crystal  space group  system  functional  theoretical smallest direct gap [eV]
Ca4TeSF4  Cmmm  +2.4% uniaxial strain along [010], other dimensions held  vdW-DF-cx  2.679
C3H12GaN  R3m  -  PBEsol+D3(BJ)  5.431